Crystal & Symmetry & Theory & Result \\
\hline
Ti-Ta-Mn compound Ti$_3$TaMn$_4$ & Fmmm & PBEsol & density of states within about 0.4 eV of the Fermi energy 1.044 states/eV per atom; VRH shear modulus G 90.99 GPa; VRH Young's modulus 239.1 GPa; highest Γ-point phonon frequency of the simulation cell 303.9 cm⁻¹; E − E(Pmmm ordering) -4.391 meV per atom; Poisson's ratio (Voigt–Reuss–Hill average) 0.314 \\
titanium niobium nitride (Ti$_3$NbN) & Pm$\bar{3}$m & MS0 & V/N 14.5 Å³ per atom \\
magnesium sulfide & P3m1 & vdW-DF3-opt2 & calculated bandgap 3.34 eV \\
Sc-Zn compound Sc$_6$Zn$_7$ & R$\bar{3}$m & r2SCAN & ρ$_{calc}$ 5.128 g/cm3; mean nearest-neighbour (NN) spacing 2.792 Å; unit-cell parameter a 5.312 Å; cell parameter along the c axis 28.92 Å; average Sc-site bond length (first coordination sphere) 3.148 Å \\